Task: estimate the DFT-r2SCAN result for the (10-10) surface of trigonal HfTi2CN2 (P-3m1) (film 5.4 angstroms in thickness).
Answer: γ_surf 3.12 J m-2

Task: estimate the PET-OMAD-S (machine-learned potential) result for the (10-10) surface of hexagonal tungsten mononitride (P63mc) (film 10.0 angstroms in thickness).
Answer: γ_surf 1.26 J m-2